Computed values

DFT (r2SCAN) gives NaLu2Se3 in P63/mmc, hexagonal a net spin moment of 0.0 Bohr magnetons per atom.

r²SCAN+rVV10 predicts that NbMo2O8F in P21/m, monoclinic has an atomic volume of 12 Å3/atom.

DFT (r2SCAN) predicts that Ag31Cu(SO4)8Te8 in R3, rhombohedral has a heat of formation of -0.7 eV per atom.

r²SCAN+rVV10 predicts that CsPa3O2N4 in P21/m, monoclinic has a B_0 of 133 GPa.

HSE06+D3 predicts that CsSrSb in P4/nmm, tetragonal has a net spin moment of 0.0 Bohr magnetons per atom.

the study of a defect (r²SCAN, against HSE06's band edges, with one trapped carrier's self-interaction removed) gives sodium incorporated on the strontium sublattice in SrSiN2 in P21/c, monoclinic a defect formation energy at mid-gap under the most favorable growth conditions of 0.28 eV.

r²SCAN+rVV10 predicts that Ca3Th3F16 in P321, trigonal has a heat of formation of -4.2 eV per atom.

r²SCAN+rVV10 gives a (110)-oriented surface of Mg8MoCd7Sn16As32 in P-4, tetragonal a γ_surf of 0.7 J m⁻².

DFT (r2SCAN) predicts that WPd3 in R-3m has a net spin moment of 0.0 Bohr magnetons per atom.

r²SCAN+rVV10 predicts that La4GaTe3 in P2/c, monoclinic has a density of 6.25 g/cc, an energy above the convex hull of competing phases of 9 meV per atom, a cohesive energy of the solid of 4.99 eV per atom and a total DOS at the Fermi energy of 0.38 per eV per atom.

DFT (r2SCAN) predicts that Nb10ZnAl4 in I4/m, tetragonal has a heat of formation of -0.2 eV per atom.

DFT (r2SCAN) gives PbO2 in Pbca a net spin moment of 0.0 Bohr magnetons per atom.

r²SCAN+rVV10 predicts that Ta15NbW16O87Te in R3m, rhombohedral has an atomic volume of 16 Å3/atom.

r²SCAN+rVV10 gives Mg3W4Se4S4Cl6 in P-3 a net spin moment of 0.0 Bohr magnetons per atom.

DFT (r2SCAN) predicts that a (010)-oriented surface of Cu3MgGaSnO6 in C2, monoclinic (remark: may be polar) has a γ_surf of 1.1 J m⁻².

DFT (r2SCAN) predicts that ScTi2NbN4 in Cmmm, orthorhombic has a density of 5.88 g/cc, an energy above the convex hull of competing phases of 105 meV per atom, a cohesive energy of the solid of 6.67 eV per atom and a total DOS at the Fermi energy of 0.37 per eV per atom.

r²SCAN+rVV10 predicts that Ca3MgSnTe5 in R-3m, rhombohedral has a G-modulus of 27 GPa and a tensile modulus of 68 GPa.

r²SCAN+rVV10 predicts that W3Te2Se4 in Cmcm has a density of 9.21 g/cc, an energy above the convex hull of competing phases of 21 meV per atom and a cohesive energy of the solid of 4.98 eV per atom.

DFT (r2SCAN) gives Ba3Y2Zr2Si16N28 in P3m1, trigonal a G-modulus of 122 GPa and a tensile modulus of 302 GPa.

DFT (PBEsol) gives CuAu5As in P4/mmm, tetragonal a G-modulus of 26 GPa and a tensile modulus of 73 GPa.

DFT (r2SCAN) predicts that TiMo6S8 in P1, triclinic has a G-modulus of 44 GPa and a tensile modulus of 115 GPa.

r²SCAN+U gives a neutral vacancy on the vanadium sublattice in LiMg4AlV4O10 in C2/m, monoclinic a total magnetic moment difference (cell with one vacancy minus perfect cell) of 5 μ_B.

DFT (r2SCAN) predicts that a (001)-oriented surface of SrLa2O4 in Pnma, orthorhombic has a VBM depth below vacuum of 5.3 eV.

r²SCAN+rVV10, against HSE06's band edges predicts that interstitial H in InSe in P-3m1 has a donor CTL below the CB minimum of 0.40 eV, an acceptor level above the VBM of 0.59 eV, a deepest defect transition level, from the nearer of the VBM and CBM of 0.40 eV and an E_f(H_i⁺, E_F = E_VBM) of 1.25 eV.

hybrid DFT (HSE06) gives La2O2(O2) in P3121, trigonal a computed band gap E_g of 5.3 eV.

DFT (r2SCAN) gives TlCu2TaS4 in Ama2, orthorhombic a heat of formation of -0.8 eV per atom.

DFT (r2SCAN) gives NiZr2Te4 in Pm a net spin moment of 0.0 Bohr magnetons per atom.

DFT (r2SCAN) predicts that a neutral vacancy on the selenium sublattice in Ac3BiSe3 in R3c, rhombohedral has a total magnetic moment difference (cell with one vacancy minus perfect cell) of 0.00 μ_B.

DFT (r2SCAN) gives NaYBi2MgI12 in P312, trigonal a heat of formation of -1.0 eV per atom.

DFT (r2SCAN) predicts that a single copper impurity atom in WMoC in Pca21, orthorhombic has a copper heat of solution of 1.29 eV, a copper solution energy E_sol at saturation of 1.29 eV, a relaxation volume of the Cu solute of -1.7 Å^3 and a heat of solution at saturation minus that from the element of 0.00 eV.

r²SCAN+U+rVV10 gives Cu4O4N in P-1, triclinic an atomic volume of 12 Å3/atom.

DFT (r2SCAN) gives a (101)-oriented surface of strontium zirconium selenide in Pnma, orthorhombic a VBM depth below vacuum of 5.3 eV.